DFT results

According to r2SCAN on r2SCAN+rVV10 geometries, an O atom (in C4H13N2OTi; bonded to H and Ti; accepting an H bond from O) of the adsorbed product of the step O-Ti(NMe2)3* + H2O → O-Ti(NMe2)2(OH)* + HNMe2 (earlier: Ti(NMe2)4 binds at O-H and loses NMe2 as HNMe2) on hexagonal La2O3(0001) hydroxylated to 10.0 OH groups/nm² (surface concentration Γ = 0.83 nm⁻²) (remark: one of several forms of this termination; the surface is metastable, as it has a lower form; the product may have lower forms) has a net Bader charge of the oxygen atom in the ground state of -1.27 e.
According to DFT-r2SCAN, a H interstitial paired with an Y atom occupying an Al lattice site in alpha-Al2O3 (charge state -1) has a mean Bader charge on 3 O atoms at 2.0 Å from the defect centre of -1.61 e, a Bader effective charge of an individual Al atom at a distance of 2.5 Å from the defect center of 2.50 e, a mean Bader charge on 3 O atoms at 2.7 Å from the defect centre of -1.68 e, a Bader effective charge of an individual Al atom at a distance of 2.9 Å from the defect center of 2.51 e, a mean Bader charge on 3 Al atoms at 3.0 Å from the defect centre of 2.51 e and a mean Bader charge on 3 O atoms at 3.0 Å from the defect centre of -1.63 e.
According to r2SCAN on r2SCAN+rVV10 geometries, a surface O atom (bonded to 2 Hf, and to Zr of the adsorbate; 0.1 Å above the adsorbate-free surface's top heavy atom) beside intact adsorbed ZrCl4 on bare monoclinic HfO2(001) (coverage 0.95 per nm²) (remark: the surface is metastable, as it has a lower form; partly dissociated, with a bond stretched by over 18%; a bond of the surface opens) has a net Bader charge of the oxygen atom in the ground state of -1.29 e and an O Bader charge (core-hole state, incl. hole charge) of -0.79 e.
According to r2SCAN on r2SCAN+rVV10 geometries, an O atom (in HO2; bonded to H and O, and to In of the surface) of the adsorbed product of the step OH* + H2O2 → OOH* + H2O on (111) facet of In2O3 in the bixbyite structure, hydroxylated to 3.4 bridging OH per nm² (surface concentration Γ = 0.56 nm⁻²) (remark: the product may have lower forms; less sure, as electrons probably drifted into a level that the hole pulls down) has an O Bader charge (core-hole state, incl. hole charge) of -0.51 e and a Bader electrons gained by the adsorbate upon core-hole creation (overestimates the charge transfer) of 0.39.
According to DFT-r2SCAN, a Nb atom occupying a Zr lattice site paired with a La atom occupying a Zr lattice site in monoclinic ZrO2 (charge state 0) has a Bader effective charge of an individual O atom at a distance of 0.7 Å from the defect center of -1.19 e, a Bader effective charge of an individual O atom at a distance of 2.4 Å from the defect center of -1.32 e, a Bader effective charge of an individual O atom at a distance of 2.5 Å from the defect center of -1.29 e, a Bader effective charge of an individual O atom at a distance of 2.6 Å from the defect center of -1.29 e, a Bader effective charge of an individual Zr atom at a distance of 2.8 Å from the defect center of 2.66 e and an O QTAIM charge (single atom, 2.9 Å from the defect centre, lower-valued of 2 site types there) of -1.34 e.
At the r2SCAN on r2SCAN+rVV10 geometries level, an O atom (in C5H7O2; bonded to C, and to 2 Y of the surface) of reacted acetylacetone (enol) (split into C5H7O2 (on Y) and H (on O)) on (111) facet of Y2O3 in the bixbyite structure, hydroxylated to 3.1 bridging OH per nm² (surface concentration Γ = 0.52 nm⁻²) (remark: other products may be lower) shows a net Bader charge of the oxygen atom in the ground state of -1.27 e, an O Bader charge (core-hole state, incl. hole charge) of -0.75 e and a Bader electrons gained by the adsorbate upon core-hole creation (overestimates the charge transfer) of 0.14.
At the r2SCAN on r2SCAN+rVV10 geometries level, a surface O atom (bonded to Zn, and to Cl of the adsorbate; accepting an H bond from O; 0.7 Å above the adsorbate-free surface's top heavy atom) beside reacted Cl2 (split into Cl (on Zn) and Cl (on O and Zn)) on hydroxylated wurtzite ZnO(0001), with 5.6 bridging OH per nm² (coverage 0.92 per nm²) (remark: the slab has an unscreened polarization field; other products may be lower; less sure, as electrons probably drifted into a level that the hole pulls down) shows an O Bader charge (core-hole state, incl. hole charge) of -0.53 e.
According to r2SCAN on r2SCAN+rVV10 geometries, a surface O atom (bonded to Si, and to Ni of the adsorbate; accepting an H bond from O; level with the adsorbate-free surface's top heavy atom) beside the adsorbed product of the step O-Ni(C5H5)* + H2S → O-Ni(SH)* + CpH (earlier: NiCp2 binds at O-H and loses Cp as CpH) on α-cristobalite SiO2(101) with 4.9 single silanols per nm² (coverage 0.61 per nm²) (remark: the product may have lower forms) has a net Bader charge of the oxygen atom in the ground state of -1.42 e, an O Bader charge (core-hole state, incl. hole charge) of -0.83 e, an O atomic spin moment (ground state) of 0.11 μB and a local spin moment of O in the presence of the core hole of 0.01 μB.
At the r2SCAN on r2SCAN+rVV10 geometries level, an O atom (in Cl2MoO2; bonded to Mo, and to 2 Si of the surface) of reacted MoO2Cl2 (split into Cl2MoO (on O) and O (on Si)) on Si(111) with a full monolayer of OH in on-top sites (surface concentration Γ = 0.87 nm⁻²) (remark: an idealized termination; other products may be lower) shows a net Bader charge of the oxygen atom in the ground state of -1.63 e, an O Bader charge (core-hole state, incl. hole charge) of -1.00 e and a Bader electrons gained by the adsorbate upon core-hole creation (overestimates the charge transfer) of 0.24.